DFT-r2SCAN predicts that 2H-CuYO2 (P6_3/mmc) has an energy separation between the highest and second-highest valence bands at the VBM k-point of 0.00 eV.
a calculation of effective masses (r²SCAN on HSE06's structure, without spin-orbit coupling) gives Si3C2N6 (R-3c) an energy separation between the highest and second-highest valence bands at the VBM k-point of 1.40 eV.
DFT-r2SCAN predicts that Mg9Zn2GaSe12 (Cm) has an energy separation between the highest and second-highest valence bands at the VBM k-point of 1.52 eV, a smallest separation ΔE_min to the next band for near-edge hole states of 1.41 eV and an energy separation between the VBM and the opposite-spin valence band edge of 0.00 eV.
a calculation of effective masses (r²SCAN on HSE06's structure, without spin-orbit coupling) gives Li2GaAlO4 (R-3m) an energy separation between the highest and second-highest valence bands at the VBM k-point of 0.47 eV.
a calculation of effective masses (r²SCAN on HSE06's structure, without spin-orbit coupling) gives LiZn2BS4 (Pna21) an energy separation between the highest and second-highest valence bands at the VBM k-point of 0.21 eV.
a calculation of effective masses (r²SCAN on HSE06's structure, without spin-orbit coupling) gives BeCN2 (Pna21) an energy separation between the highest and second-highest valence bands at the VBM k-point of 0.27 eV.
a calculation of effective masses (r²SCAN on HSE06's structure, without spin-orbit coupling) gives Ca4Sb6O13 (Amm2) an energy separation between the highest and second-highest valence bands at the VBM k-point of 0.77 eV.
a calculation of effective masses (r²SCAN on HSE06's structure, without spin-orbit coupling) gives Be2Si3CN4 (P2_1) an energy separation between the highest and second-highest valence bands at the VBM k-point of 0.20 eV.
DFT-r2SCAN gives Sn12Ge11TeO48 (P2/m) an energy separation between the highest and second-highest valence bands at the VBM k-point of 1.69 eV, a smallest separation ΔE_min to the next band for near-edge hole states of 1.38 eV and an energy separation between the VBM and the opposite-spin valence band edge of 0.00 eV.
a calculation of effective masses (r²SCAN on HSE06's structure, without spin-orbit coupling) predicts that chalcopyrite BeSiN2 (I-42d) has an energy separation between the highest and second-highest valence bands at the VBM k-point of 0.01 eV.
a calculation of effective masses (r²SCAN on HSE06's structure, without spin-orbit coupling) predicts that BN (boron nitride) (P6_3/mmc) has an energy separation between the highest and second-highest valence bands at the VBM k-point of 0.04 eV.
a calculation of effective masses (r²SCAN on HSE06's structure, without spin-orbit coupling) predicts that AlGa4Be3Si3BN12 (Pc) has an energy separation between the highest and second-highest valence bands at the VBM k-point of 0.09 eV.